DFT results

Compound	Symmetry	Case	Functional	Remark	Result
ordered Mg₀.₅Zn₀.₅O	Pmc2₁	substitutional Pd impurity at the Zn site, an ordered alloy, in the growth that favours it most, with chemical potentials relative to the elements of 0 eV for Pd and -2.1 eV for Zn	r2SCAN with HSE06 band edges	the host itself is unstable; the chemical potentials are unsure; not checked against measurements	ΔE_f(q = +2) with the Fermi energy at the VBM -0.32 eV; ΔE_f(q = +1) with the Fermi energy at the VBM 0.41 eV; ΔE_f(q = 0) with the Fermi energy at the VBM 2.18 eV; ΔE_f(q = -1) with the Fermi energy at the VBM 5.34 eV; ΔE_f(q = -2) with the Fermi energy at the VBM 9.53 eV; formation energy with the Fermi level at midgap 2.18 eV
interstitial O in amorphous In-Zn-O with an In/Zn atomic ratio of 2/1	-	at a site where it rests at charge 0 as a peroxide ion, with O bonded to In at 2.16 Å, In at 2.36 Å, In at 2.43 Å, In at 2.57 Å, and O bonded to In at 2.20 Å, In at 2.31 Å	HSE06 hybrid DFT	a learned potential made the glass; not checked against measurements, and a related check on crystals missed; the RPA puts such levels lower in energy; one site in one model; includes a lasting rearrangement of the glass	E_c − ε(0/−2) 0.59 eV
germanium (Ge)	-	interstitial Mn, at the measured lattice, charge +1, spin 2, about C3v symmetry	PBEsol on HSE06 geometries	-	total spin population on the Ge atoms 0.46 electrons; total spin population on the Mn atoms 3.54 electrons
Ge(OH)F₂-GeH₃ + HF reaction in water (Ge-Ge cleavage, Ge cluster model)	-	3 further explicit waters, etchant at 1 mol/L, an alternative to the lowest path found, associative path	ωB97M-V/C-PCM//B3LYP-D4	this method missed its lab check; ωB97M-V's barriers for Ge and SiGe are far above those from measured etch rates	Gibbs free energy barrier at 25 °C (largest rise from the reactants or any preceding minimum) 204.4 kJ mol⁻¹
In on Hf's site near the interface of amorphous HfO2 on amorphous InGaZnO4	-	2.1 Å into the amorphous HfO2 from interface 1, at a site bonded to 7 O	r2SCAN meta-GGA	one site in one model; a metastable level in HSE06; involves a charge at which the stack's own anions bond to each other; the same calculation in HSE06 missed its lab check	(+1/0) charge transition level above the a-InGaZnO₄ VBM 0.86 eV
rutile TiO2	P42/mnm	Tc on Ti's site, net spin 1 μB at charge +2 and 2 μB at charge +1	HSE06 hybrid DFT	depends on the cell's size	offset ΔQ of the potential energy curve minima for charge states +2 and +1 2.21 amu^½ Å; largest single-atom relaxation between charge states +2 and +1 0.11 angstrom
gaseous Cr(CO)5(OH2)⁺	-	doublet, cation of: aquapentacarbonylchromium	ωB97X-D3(BJ)	-	maximum C-Cr-O angle 180 °
polar Pca2_1 HfO₂(111) slab between the (0001) faces of two ruthenium electrodes shorted together	-	6 cation planes thick, hcp Ru strained to fit the film, abrupt single-domain model, polarization counted from cubic fluorite, with 1 O removed for each outermost cation at its top interface, polarized away from the top interface	TASK on r2SCAN+rVV10 geometries	not checked against measurements	top-interface CBO shift from the stoichiometric-interface value -0.31 eV